| compound | space group | method | Fermi-level DOS projected onto Ca 3d orbitals (per eV per Ca atom) | Fermi-level DOS projected onto Zr 4d orbitals (per eV per Zr atom) | Fermi-level DOS projected onto Zn 3d orbitals (per eV per Zn atom) |
|---|---|---|---|---|---|
| CaZr2Zn9 | No. 166 | r²SCAN | 0.58 | 1.24 | 0.011 |